We ran r²SCAN on lanthanum yttrium copper oxide (LaYCu2O6) in R32, no. 155 (remark: doubtful: the cell and its end members may not have kept one structure) and found that its alloy formation enthalpy from the R-3c parent compounds LaCuO3 and YCuO3 is 12.64 meV atom⁻¹.